Compound  Case  Theory  Remark  Energy of the reversed state relative to the start, with the dopants left in place [meV per formula unit]  Spontaneous polarization (half the charge switched along c) [μC/cm²]
polar orthorhombic (Pca21) HfO2 with Y on 6.25% of the cation sites and Ta on 6.25% of the cation sites  Hf28Y2Ta2O64 SQS (one configuration), (001) film strained biaxially by +2%, collective polarization reversal, o-t-o path  PBEsol  not checked against measurements; the tetragonal structure is no minimum here, so the path may pass by others  -3.4  46.2
polar orthorhombic (Pca21) HfO2 with Ce on 6.25% of the cation sites  (001) film at +3% biaxial strain, one quasi-random Hf30Ce2O64 cell, uniform polarization reversal through the tetragonal structure  r2SCAN  not checked against measurements; the tetragonal structure is no minimum here, so the path may pass by others  3.5  34.9
polar orthorhombic (Pca2_1) HfO2, Ca on 3.12% of cation sites, compensating O vacancies on 1.56% of O sites, uncompensated O vacancies on 3.12% of O sites  cell relaxed to zero stress, single Hf31CaO61 SQS, all units switched together via the tetragonal structure  PBEsol  not checked against measurements  26.1  49.6
indium-doped HfO2 in the polar Pca2_1 phase, In on 6.25% of cation sites with compensating V_O on 1.56% of O sites  Hf30In2O63 SQS (one configuration), (111) film strained biaxially by +2%, collective polarization reversal with role reversal of polar and spacer layers  LDA  not checked against measurements  5.6  48.5
yttrium-doped HfO2 in the polar Pca2_1 phase, Y on 6.25% of cation sites with compensating V_O on 1.56% of O sites  Hf30Y2O63 SQS (one configuration), (001) film strained biaxially by +2%, collective polarization reversal with role reversal of polar and spacer layers  PBEsol  not checked against measurements  9.6  42.0
polar orthorhombic (Pca21) Hf0.5Zr0.5O2 with Mg on 3.12% of the cation sites and W on 3.12% of the cation sites  no applied stress, Hf15Zr15MgWO64 quasirandom supercell (one configuration), homogeneous reversal via polar-spacer layer interchange  r2SCAN  not checked against measurements  -1.0  50.4
polar orthorhombic (Pca21) HfO2 with Y on 12.5% of the cation sites and Mo on 6.25% of the cation sites  no applied stress, Hf26Y4Mo2O64 quasirandom supercell (one configuration), homogeneous reversal via polar-spacer layer interchange  r2SCAN  not checked against measurements  6.8  45.2
polar orthorhombic (Pca21) Hf0.5Zr0.5O2 with Sr on 6.25% of the cation sites and Ta on 12.5% of the cation sites  stress-free, one quasi-random Hf13Zr13Ta4Sr2O64 cell, uniform polarization reversal with the polar and spacer layers swapping roles  LDA  not checked against measurements  5.4  53.2
polar orthorhombic (Pca21) HfO2 with Y on 6.25% of the cation sites and W on 3.12% of the cation sites  no applied stress, Hf29Y2WO64 quasirandom supercell (one configuration), homogeneous reversal via polar-spacer layer interchange  LDA  not checked against measurements  0.5  56.2
polar orthorhombic (Pca21) HfO2 with Ca on 3.12% of the cation sites and Nb on 6.25% of the cation sites  no applied stress, Hf29Nb2CaO64 quasirandom supercell (one configuration), homogeneous reversal via polar-spacer layer interchange  LDA  not checked against measurements  -0.3  57.3
polar orthorhombic (Pca21) ZrO2 with Sc on 12.5% of the cation sites and Mo on 6.25% of the cation sites  no applied stress, Zr26Sc4Mo2O64 quasirandom supercell (one configuration), homogeneous reversal via polar-spacer layer interchange  PBEsol  not checked against measurements  -0.3  49.0
anion-doped polar o-HfO2 with 3.12% of the anion sites occupied by C and 3.12% of the O sites vacant as charge compensation  unclamped Hf32C2O60 supercell, homogeneous polarization inversion that interconverts the polar and nonpolar layers  r²SCAN+rVV10  not checked against measurements; an electronic state is unsure  40.7  46.5
polar orthorhombic (Pca21) HfO2 with Sc on 6.25% of the cation sites and W on 3.12% of the cation sites  no applied stress, Hf29Sc2WO64 quasirandom supercell (one configuration), homogeneous reversal via polar-spacer layer interchange  r²SCAN+rVV10  not checked against measurements  1.3  53.9
polar orthorhombic (Pca21) Hf0.75Zr0.25O2 with Ti on 3.12% of the cation sites  no applied stress, Hf23Zr8TiO64 quasirandom supercell (one configuration), homogeneous reversal via polar-spacer layer interchange  r²SCAN+rVV10  not checked against measurements  -0.6  53.9